Computed values

Y2PtPdP2 (P-6m2, no. 187)
functional: mBEEF
average volume per atom: 18.8 Å^3/atom

Sc2AsTe (P63/mmc, no. 194), ε_biax = -3% in the (0001) plane
functional: optB88-vdW
average volume per atom: 22.3 Å^3/atom